Computed values

crystal; system; theory; remark; result
amorphous HfO2 with 6.7 F per nm², with adsorbed Mo(CO)6; coverage 0.84 per nm², intact; r²SCAN+rVV10; "one small patch, and a learned potential made the glass; the surface is metastable, as it has a lower form"; "substrate deformation energy E_def,sub 0.16 eV; E_def(adsorbate) 0.05 eV; interaction energy of the deformed adsorbate and surface -1.18 eV; dispersion component of the adsorption energy from the nonlocal correlation functional -0.41 eV"
SiMe3(OH) adsorbed on bare monoclinic ZrO2(-111); coverage 0.75 per nm², intact; r²SCAN+rVV10; at best metastable, as a reacted form is lower in r2SCAN+rVV10; "substrate deformation energy E_def,sub 0.50 eV; E_def(adsorbate) 0.37 eV; interaction energy of the deformed adsorbate and surface -2.60 eV; dispersion component of the adsorption energy from the nonlocal correlation functional -0.45 eV"
methyl alcohol adsorbed on a bare (110)-oriented InAs substrate; coverage 0.64 per nm², intact; r²SCAN+rVV10; -; "substrate deformation energy E_def,sub 0.07 eV; E_def(adsorbate) 0.02 eV; interaction energy of the deformed adsorbate and surface -1.02 eV; dispersion component of the adsorption energy from the nonlocal correlation functional -0.16 eV; adsorption ΔZPE 0.04 eV; top harmonic vibrational wavenumber of the adsorbate 3509 cm^-1"
GaMe3 adsorbed on Ge(100)-(2×1), with one SH and one H on each dimer, and every SH on the same side of the row; coverage 0.78 per nm², intact; r²SCAN+rVV10; at best metastable, as a reacted form is lower in r2SCAN+rVV10; "substrate deformation energy E_def,sub 0.12 eV; E_def(adsorbate) 0.14 eV; interaction energy of the deformed adsorbate and surface -0.90 eV; dispersion component of the adsorption energy from the nonlocal correlation functional -0.30 eV"
BCl3 adsorbed on an α-cristobalite SiO2(101) slab carrying 4.9 NH2 per nm²; coverage 0.61 per nm², intact; r²SCAN+rVV10; the surface is metastable, as it has a lower form; "substrate deformation energy E_def,sub 0.58 eV; E_def(adsorbate) 1.36 eV; interaction energy of the deformed adsorbate and surface -3.56 eV; dispersion component of the adsorption energy from the nonlocal correlation functional -0.28 eV; adsorption ΔZPE 0.03 eV; top harmonic vibrational wavenumber of the adsorbate 970 cm^-1"
tin(IV) dimethylamide adsorbed on the bare (100) surface of Cu; coverage 0.99 per nm², intact; r²SCAN+rVV10; "partly dissociated, with a bond stretched by over 18%; at best metastable, as a reacted form is lower in r2SCAN+rVV10"; "substrate deformation energy E_def,sub 0.17 eV; E_def(adsorbate) 2.77 eV; interaction energy of the deformed adsorbate and surface -5.74 eV; dispersion component of the adsorption energy from the nonlocal correlation functional -1.17 eV"
WCl5 adsorbed on hydroxylated bixbyite In2O3(111), with 3.4 bridging OH per nm²; coverage 0.56 per nm², intact; r²SCAN+rVV10; "the gap nearly closes, so it's sensitive to the cell and method; a bond of the surface opens"; "substrate deformation energy E_def,sub 3.73 eV; E_def(adsorbate) 2.07 eV; interaction energy of the deformed adsorbate and surface -9.54 eV; dispersion component of the adsorption energy from the nonlocal correlation functional -0.49 eV; adsorption ΔZPE 0.02 eV; top harmonic vibrational wavenumber of the adsorbate 374 cm^-1"
octafluorocyclobutane adsorbed on Si(100)-(2×1), with one NH2 and one H on each dimer, and every NH2 on the same side of the row; coverage 0.85 per nm², intact; r²SCAN+rVV10; -; "substrate deformation energy E_def,sub 0.01 eV; E_def(adsorbate) 0.00 eV; interaction energy of the deformed adsorbate and surface -0.36 eV; dispersion component of the adsorption energy from the nonlocal correlation functional -0.28 eV"